Simulation summary

Cu (space group Fm-3m), under equibiaxial tensile strain in the (111) plane, relaxed along the normal by r2SCAN meta-GGA -> initial slope of the equibiaxial stress–strain curve 314 GPa
InP (space group F-43m), under equibiaxial tensile strain in the (111) plane, relaxed along the normal by r2SCAN meta-GGA -> initial slope of the equibiaxial stress–strain curve 145 GPa
GaN (space group P63mc), wurtzite, equibiaxial tensile strain in the (11-20) plane, out-of-plane stress relaxed by r2SCAN meta-GGA -> initial slope of the equibiaxial stress–strain curve 401 GPa
Mo (space group Im-3m), under equibiaxial tensile strain in the (110) plane, relaxed along the normal by r2SCAN meta-GGA -> initial slope of the equibiaxial stress–strain curve 444 GPa
C (space group Fd-3m), in biaxial tension in (100), equal strains in the plane, free along its normal by r2SCAN meta-GGA -> initial slope of the equibiaxial stress–strain curve 1211 GPa
SiO2 (space group P3121), α-quartz type, equibiaxial tensile strain in the (11-20) plane, relaxed along the plane normal by r2SCAN meta-GGA -> initial slope of the equibiaxial stress–strain curve 105 GPa
Ge (space group Fd-3m), under equibiaxial tensile strain in the (110) plane, relaxed along the normal by r2SCAN meta-GGA -> initial slope of the equibiaxial stress–strain curve 169 GPa